## amorphous In-Zn oxide (In:Zn = 2:1), O atom (neighbours In at 2.07 Å (which has 5 O), In at 2.08 Å (6 O), In at 2.14 Å (6 O), Zn at 2.20 Å (5 O)), defect-free, quenched sample 8, 1 eV broadening, energy scale calibrated to ZnO's measured peak
r2SCAN with half a core hole results
remark: such values missed their lab check; a learned potential made the glass
onset of the O K-edge absorption (where the cross-section reaches 0.25 Mb): 531.54 eV
centroid of the O K-edge absorption (over 528 to 548 eV): 538.65 eV
peak energy of the O K-edge absorption (1st of 3 peaks): 533.1 eV
peak energy of the O K-edge absorption (2nd of 3 peaks): 537.2 eV
peak energy of the O K-edge absorption (3rd of 3 peaks): 539.7 eV

## amorphous InGaZnO4 (cooled at 270 K/ps), O atom (neighbours Ga at 1.85 Å (which has 4 O), In at 2.06 Å (5 O), In at 2.14 Å (6 O)), defect-free, quenched sample 5, 1 eV broadening, energy scale calibrated to ZnO's measured peak
r2SCAN with half a core hole results
remark: such values missed their lab check; a learned potential made the glass
onset of the O K-edge absorption (where the cross-section reaches 0.25 Mb): 531.80 eV
centroid of the O K-edge absorption (over 528 to 548 eV): 538.86 eV
peak energy of the O K-edge absorption (1st of 3 peaks): 534.4 eV
peak energy of the O K-edge absorption (2nd of 3 peaks): 540.3 eV
peak energy of the O K-edge absorption (3rd of 3 peaks): 544.9 eV

## amorphous In-Ga-Zn oxide (In:Ga:Zn = 1:4:1), O atom (neighbours Ga at 1.87 Å (which has 4 O), Ga at 1.91 Å (6 O), In at 2.02 Å (4 O)), defect-free, quenched sample 6, 1 eV broadening, energy scale calibrated to ZnO's measured peak
LAK with a full core hole on r2SCAN geometries results
remark: such values missed their lab check; a learned potential made the glass
onset of the O K-edge absorption (where the cross-section reaches 0.25 Mb): 531.57 eV
centroid of the O K-edge absorption (over 528 to 548 eV): 539.01 eV
peak energy of the O K-edge absorption (1st of 4 peaks): 535.2 eV
peak energy of the O K-edge absorption (2nd of 4 peaks): 538.0 eV
peak energy of the O K-edge absorption (3rd of 4 peaks): 541.5 eV
peak energy of the O K-edge absorption (4th of 4 peaks): 543.5 eV

## amorphous GaZnO_x (Ga/Zn = 2/1), O atom (neighbours Ga at 1.85 Å (which has 5 O), Zn at 1.88 Å (4 O), Zn at 1.95 Å (4 O)), defect-free, melt-quenched sample 7, broadened by 1 eV, energy scale aligned to the experimental peak of ZnO
r2SCAN with a full core hole results
remark: such values missed their lab check; a learned potential made the glass
onset of the O K-edge absorption (where the cross-section reaches 0.25 Mb): 532.25 eV
centroid of the O K-edge absorption (over 528 to 548 eV): 538.64 eV
peak energy of the O K-edge absorption (1st of 4 peaks): 534.7 eV
peak energy of the O K-edge absorption (2nd of 4 peaks): 537.2 eV
peak energy of the O K-edge absorption (3rd of 4 peaks): 541.2 eV
peak energy of the O K-edge absorption (4th of 4 peaks): 545.3 eV

## amorphous Ga-Zn oxide (Ga:Zn = 1:5), O atom (neighbours Zn at 1.89 Å (which has 4 O), Zn at 1.97 Å (4 O), Zn at 2.01 Å (4 O), Zn at 2.06 Å (5 O)), defect-free, quenched sample 1, 1 eV broadening, energy scale calibrated to ZnO's measured peak
LAK with a full core hole on r2SCAN geometries results
remark: such values missed their lab check; a learned potential made the glass
onset of the O K-edge absorption (where the cross-section reaches 0.25 Mb): 531.93 eV
centroid of the O K-edge absorption (over 528 to 548 eV): 538.56 eV
peak energy of the O K-edge absorption (1st of 3 peaks): 533.7 eV
peak energy of the O K-edge absorption (2nd of 3 peaks): 535.9 eV
peak energy of the O K-edge absorption (3rd of 3 peaks): 546.3 eV

## amorphous In-Ga-Zn oxide (In:Ga:Zn = 3:2:1), O atom (neighbours In at 2.16 Å (which has 5 O), In at 2.17 Å (6 O), In at 2.28 Å (4 O), In at 2.59 Å (5 O); 3.4 Å from the defect) at an O vacancy (charge 0; the missing O was bonded to 2 In and 2 Ga; nearest metals In at 2.1 Å, In at 2.1 Å, Ga at 2.1 Å, Ga at 2.4 Å and In at 3.5 Å), 1 eV broadening, energy scale calibrated to ZnO's measured peak
r2SCAN with a full core hole results
remark: such values missed their lab check; a learned potential made the glass
onset of the O K-edge absorption (where the cross-section reaches 0.25 Mb): 530.29 eV
centroid of the O K-edge absorption (over 528 to 548 eV): 537.82 eV
peak energy of the O K-edge absorption (1st of 3 peaks): 533.0 eV
peak energy of the O K-edge absorption (2nd of 3 peaks): 537.2 eV
peak energy of the O K-edge absorption (3rd of 3 peaks): 543.6 eV